DFT results

Compound & Space group & Case & Method & Remark & Calculated band-gap energy [eV] & experimental value \\
\hline
MgZrRh & Pnma & (010) surface, 9.4 Å film & r2SCAN & - & 0.00 & - \\
LaRhNiGa$_2$ & P4/nmm, tetragonal & (100) face, film thickness 6.4 Å & BEEF-vdW & - & 0.00 & - \\
L10 VIr & P4/mmm, tetragonal & (101) face, film thickness 4.4 Å & HSE06 & - & 0.00 & - \\
Ru3Ga2Al & Cmmm & (100) surface, 6.3 Å film & HSE06 & - & 0.00 & - \\
CaYCuTe$_3$ & P2$_1$/m, monoclinic & (010) face, film thickness 8.4 Å & HSE06 & - & 2.09 & - \\
Mg$_2$Zn$_3$Al$_2$ & - & (010) surface slab, thickness ≈ 10 Å, indices referred to the ordered cell, Cd substituted for the outermost Mg & HSE06 & - & 0.00 & - \\
ScTiP & P4/nmm, tetragonal & (001) face, film thickness 14.1 Å & v2-sregTM & - & 0.00 & - \\
TiV$_2$C$_2$ & - & (11$\bar{2}$0) surface slab, thickness ≈ 7 Å, indices referred to the ordered cell, Zr substituted for the outermost Ti & PBEsol+DMFT & - & 0.00 & - \\
MnPtGe & P$\bar{6}$m2, hexagonal & (11$\bar{2}$0) face, film thickness 10.6 Å & LDA & - & 0.00 & - \\
LaAg$_2$Sn & P6$_3$/mmc, hexagonal & - & PBEsol & - & 0.00 & - \\
WRu5 & P-62m & (10-10) surface, 4.1 Å film & PBEsol+DMFT & - & 0.00 & - \\
Fe$_6$Mn$_2$Co & R$\bar{3}$, rhombohedral & - & r2SCAN & doubtful: the cell isn't fully relaxed & 0.00 & - \\
Fe$_3$CoPt$_4$ & P4/mmm, tetragonal & (110) face, film thickness 5.7 Å & HISS & - & 0.00 & - \\
Mg$_2$YAs$_2$ & - & (11$\bar{2}$0) surface slab, thickness ≈ 11 Å, indices referred to the ordered cell & HISS+SOC & - & 0.00 & - \\
RbK2Bi & P-6m2 & (11-20) face, thickness t = 12.4 Å & HISS+SOC & doubtful: the gap is so narrow that the bands may be crossed or inverted & 0.11 & - \\
CsRbAuP & Ama2 & - & MS-B86bl & - & 1.17 & - \\
Mg$_2$Ge & P$\bar{6}$2m, hexagonal & (10$\bar{1}$0) face, film thickness 12.3 Å & HSE12 & - & 0.00 & bulk Mg2Ge (Fm-3m): band gap 0.57 eV \\
TlCoBiCl$_6$ & P312, trigonal & (11$\bar{2}$0) face, film thickness 13.4 Å & HSE06 & - & 4.00 & - \\
VZnGa$_2$ & - & (100) surface slab, around 9 angstroms thick, outermost vanadium swapped out for titanium & HSE06 & - & 0.00 & - \\
Sc$_3$RhGa$_3$Si$_2$ & P$\bar{6}$2m, hexagonal & (10$\bar{1}$0) face, film thickness 22.6 Å & HSE12 & - & 0.00 & - \\
Hg$_4$S$_3$Te & Pmn2$_1$, orthorhombic & - & HSE06 & - & 0.26 & - \\
InGa2Al2P5 & Cm & (010) surface, 5.9 Å film & HISS & - & 1.47 & - \\
La$_3$YSb$_4$ & Cmmm, orthorhombic & - & sX-LDA & - & 0.00 & - \\
Ge$_2$Si & I4$_1$/amd, tetragonal & - & LDA & - & 0.40 & - \\
NaLiZnSe2 & C2/m & (010) surface, 4.0 Å film & HSE06 & - & 3.31 & - \\
Ca$_2$Ti$_3$O$_8$ & C2/m, monoclinic & (110) face, film thickness 10.4 Å & HISS & - & 5.42 & - \\
HgMg2TeSSe & Pm & - & HSE06 & - & 1.43 & - \\
PdCu$_5$Zn$_6$ & Cmmm, orthorhombic & (010) face, film thickness 17.2 Å & HISS & - & 0.00 & - \\
RhGaO4 & I41md & - & OFR2 & - & 0.00 & - \\
TiIrCoAl & P4mm, tetragonal & (110) face, film thickness 4.3 Å & HSE03 & - & 0.00 & - \\
MgZrZn$_2$ & - & (110) surface slab, around 12 angstroms thick, outermost magnesium swapped out for lithium & HSE12s & - & 0.00 & - \\
MnAl$_3$ & Fmmm, orthorhombic & - & HISS & - & 0.00 & MnAl3 (phase not stated): band gap 0 eV (metallic, no gap) \\